First-principles data

In4BP4Sb (R3m, rhombohedral), under 3 GPa pressure by LAK (remark: doubtful) → D(E) averaged from about 0.2 eV below to about 0.2 eV above EF 0.065 states/eV per atom
CuV5 (Cmmm, orthorhombic) by r2SCAN+SOC → D(E) averaged from about 0.2 eV below to about 0.2 eV above EF 1.116 states/eV per atom
GaLu2Te (R-3m, rhombohedral) by HISS → D(E) averaged from about 0.2 eV below to about 0.2 eV above EF 0.278 states/eV per atom, avg. Fermi velocity vF 7.509 10⁵ m/s
LaEuPo2 (P4/mmm) by HSE06 hybrid DFT → D(E) averaged from about 0.2 eV below to about 0.2 eV above EF 0.335 states/eV per atom, spin polarization ratio near the Fermi energy 2.90 %, Hill shear modulus 22.41 GPa, modulus of elasticity (Hill average) 57.11 GPa, elastic tensor component C11 70.84 GPa, elastic tensor component C12 46.81 GPa
Ti2Mo2N3 (C2/m) by r2SCAN meta-GGA → D(E) averaged from about 0.2 eV below to about 0.2 eV above EF 0.481 states/eV per atom
MgZnAl (I4mm) by HSE12s (remark: doubtful: the k-mesh, or the interpolation on it, may be too coarse) → D(E) averaged from about 0.2 eV below to about 0.2 eV above EF 0.306 states/eV per atom, avg. Fermi velocity vF 12.50 10⁵ m/s
TiNbVW (F-43m), at 3 GPa by DFT (PBEsol) → D(E) averaged from about 0.2 eV below to about 0.2 eV above EF 1.597 states/eV per atom, avg. Fermi velocity vF 3.985 10⁵ m/s
PdNbTi2 (Fm-3m, cubic) by WC+SOC → D(E) averaged from about 0.2 eV below to about 0.2 eV above EF 1.084 states/eV per atom, avg. Fermi velocity vF 2.637 10⁵ m/s
SnZrScC (P-3m1, trigonal) by r2SCAN meta-GGA → D(E) averaged from about 0.2 eV below to about 0.2 eV above EF 0.424 states/eV per atom
TaW7 (P4/mmm) by vdW-DF-cx (remark: doubtful) → D(E) averaged from about 0.2 eV below to about 0.2 eV above EF 0.364 states/eV per atom
Zn2MnBa2As2O2 (I4/mmm, tetragonal), ε_biax = +1% in the (001) plane by TM → D(E) averaged from about 0.2 eV below to about 0.2 eV above EF 0.087 states/eV per atom, spin polarization ratio near the Fermi energy 6.58 %, highest spin magnetic moment among all atomic sites 4.282 μB
WHfSi (Ima2, orthorhombic) by revTPSS → D(E) averaged from about 0.2 eV below to about 0.2 eV above EF 0.501 states/eV per atom
AuAg2In (P4/mmm) by DFT (PBEsol) → D(E) averaged from about 0.2 eV below to about 0.2 eV above EF 0.281 states/eV per atom, avg. Fermi velocity vF 12.06 10⁵ m/s, Hill shear modulus 25.96 GPa, modulus of elasticity (Hill average) 72.45 GPa, elastic tensor component C11 136.9 GPa, elastic tensor component C12 119.0 GPa
Zr2Ti2Ru (R-3m) by LDA (VWN) → D(E) averaged from about 0.2 eV below to about 0.2 eV above EF 0.835 states/eV per atom
InAuBaGe2 (I-4m2, tetragonal), using the BaAuAgGe2 cell parameters by r2SCAN meta-GGA → D(E) averaged from about 0.2 eV below to about 0.2 eV above EF 0.225 states/eV per atom, free-carrier plasma energy averaged over all directions 3.990 eV, ab-plane unscreened plasma frequency 4.183 eV, Drude plasma frequency for light polarized along c 3.571 eV, directionally averaged resistivity–mean free path product 26.70 10⁻¹⁶ Ω m², ρλ perpendicular to the c-axis 24.52 10⁻¹⁶ Ω m²
MgZr2 (I4/mmm, tetragonal), using the Zr2Cd cell parameters by HSE06 hybrid DFT → D(E) averaged from about 0.2 eV below to about 0.2 eV above EF 0.562 states/eV per atom, avg. Fermi velocity vF 3.859 10⁵ m/s
Al2Ta3 (P4/mbm, tetragonal) by r2SCAN meta-GGA → D(E) averaged from about 0.2 eV below to about 0.2 eV above EF 0.281 states/eV per atom
Al3Cu2Y (P6/mmm, hexagonal), +3% shear deformation between [0001] and [11-20] by WC → D(E) averaged from about 0.2 eV below to about 0.2 eV above EF 0.269 states/eV per atom
Ba2Ga (I4/mcm) by HSE06 hybrid DFT → D(E) averaged from about 0.2 eV below to about 0.2 eV above EF 0.755 states/eV per atom, Hill shear modulus 9.42 GPa, modulus of elasticity (Hill average) 23.89 GPa, elastic tensor component C11 30.14 GPa, elastic tensor component C12 13.55 GPa, elastic tensor component C13 7.53 GPa
V3W2 (R-3m) by vdW-DF3-opt2 → D(E) averaged from about 0.2 eV below to about 0.2 eV above EF 1.017 states/eV per atom
Au2SrP (I-4m2, tetragonal) by r2SCAN meta-GGA → D(E) averaged from about 0.2 eV below to about 0.2 eV above EF 0.461 states/eV per atom, avg. Fermi velocity vF 4.129 10⁵ m/s, free-carrier plasma energy averaged over all directions 3.321 eV, ab-plane unscreened plasma frequency 2.812 eV, Drude plasma frequency for light polarized along c 4.156 eV, directionally averaged resistivity–mean free path product 20.45 10⁻¹⁶ Ω m²
AgLa2Si3 (P-6m2, hexagonal) by DFT (PBEsol) → D(E) averaged from about 0.2 eV below to about 0.2 eV above EF 0.623 states/eV per atom, Hill shear modulus 38.31 GPa, modulus of elasticity (Hill average) 100.1 GPa, elastic tensor component C11 134.1 GPa, elastic tensor component C12 84.55 GPa, elastic tensor component C13 57.05 GPa
Rh2Zn (Fd-3m, cubic), using the MgRh2 cell parameters by r2SCAN meta-GGA (remark: doubtful) → D(E) averaged from about 0.2 eV below to about 0.2 eV above EF 0.802 states/eV per atom
AlCu2Ir (P2/m, monoclinic) by LDA (VWN) → D(E) averaged from about 0.2 eV below to about 0.2 eV above EF 0.366 states/eV per atom, avg. Fermi velocity vF 6.086 10⁵ m/s